First-principles data

compound  space group  case  observed  functional  remark  result
monoclinic Na3Li3CdBr8  C2/m, #12  neutral vacant Li site (VLi) (site 2 of 2), 30-atom supercell, referenced to the pure elements  -  PBEsol+D3(BJ)  -  defect formation energy 4.32 eV
monoclinic Ga2TeSe  Cm, #8  atomically thin sheet, 1-layer-thick film  -  PBE+D3(BJ)  doubtful  electron affinity 3.79 eV
trigonal Zn2SSe  P3m1, #156  (11-20) facet, d_slab = 5.9 Å  -  PBE  -  electron affinity 3.65 eV
orthorhombic MnCoPd2  Pmmm, #47  (110) facet, d_slab = 8.9 Å  -  PBE  -  mean distance to the nearest neighbour 2.571 Å; distance between the film's outermost nuclei 6.784 Å; shortest distance between two atoms 2.421 Å
orthorhombic tantalum pentoxide (Ta2O5)  Cmmm, #65  -  Ta2O5 (phase not stated): band gap = 3.9 eV  r²SCAN+D3(BJ)-ATM  -  calculated band gap 2.69 eV
Janus SnSSe  P3m1, #156  atomically thin sheet, 2-layer slab  -  LDA  -  calculated smallest direct gap 1.049 eV
B1 yttrium nitride  -  neutral interstitial H (H_{i}), nitrogen-rich, 32 atoms/cell  -  MACE-MPA-0 (machine-learned potential)  -  defect formation energy 0.28 eV
monoclinic Mg3CdZn2O6  Cm, #8  neutral vacant Zn site (VZn) (site 1 of 2), 36-atom supercell, referenced to the pure elements  -  PBE  -  defect formation energy 5.52 eV
paratellurite (tellurium dioxide)  -  (001) facet, d_slab = 9.3 Å  -  PET-OMat-S (machine-learned potential)  -  surface energy 0.45 J/m2
GaAlNP  P3m1  -  -  HSE06  doubtful: the step to a band edge, which was taken from another method's bands, may not hold here  calculated gap between filled and empty levels 0.000 eV
SnGe2N4  Cc  Sb substituting for Ge (site 2 of 2), 1 in 8  -  PBE  -  lattice constant a 6.990 Å; lattice constant b 10.29 Å; lattice constant c 6.166 Å; mean distance from the doped site to its 4 nearest neighbours 2.136 Å; change in volume per atom 2.760 %
Hf2SnSiO8  I-4m2  Bi substituting for Hf (4-fold site), 1 in 4  -  PBE  doubtful  net spin moment of the cell 0.000 μB; largest spin moment on one atom 0.000 μB